Computed values

Compound & Symmetry & Case & Method & Remark & Result \\
\hline
Nb3TiC2Ge2 & P3m1 & - & SevenNet-l3i5 (machine-learned potential) & - & V/N 14.4 Å3/atom \\
monoclinic Sc$_{3}$PTe & #11 & (010) surface, 7.8 Å thick layer & PBEsol & - & D(E) averaged from about 0.2 eV below to about 0.2 eV above E$_{F}$ 1.060 states/eV per atom \\
HfNbCN & P4mm & P substituting for N (site 1 of 4), 12.5% P & r²SCAN+D3(BJ)-ATM & - & D(E) averaged from about 0.4 eV below to about 0.4 eV above E$_{F}$ 0.332 states/eV per atom \\
triclinic In$_{6}$GaSb$_{7}$ & #1 & neutral antimony monovacancy (site 1 of 7), 28 atoms per supercell, pure elements as reference & r2SCAN & doubtful: it includes the strain energy of another functional's geometry & defect formation energy 2.62 eV \\